| Crystal | Space group | Case | Theory | Remark | Substitution energy [eV] |
|---|---|---|---|---|---|
| C11b Cr2Al | I4/mmm | Ag substituting for Cr, 1 in 18 | HSE06 | - | 0.73 |
| Ba₂P₇Br | #11 | germanium-on-phosphorus substitution (Ge_P) (site 5 of 5), 1 out of 28 | BLYP+D3 | doubtful: it includes the strain energy of another functional's geometry | 1.31 |
| V₃W₅ | #229 | niobium-on-tungsten substitution (Nb_W) (next to 6 V and 2 W), 1 out of 20 | HSE06 | - | 0.33 |
| Cd2Zn3O5 | Imm2 | Ga substituting for Cd, 1 in 6 | PBEsol | - | -1.79 |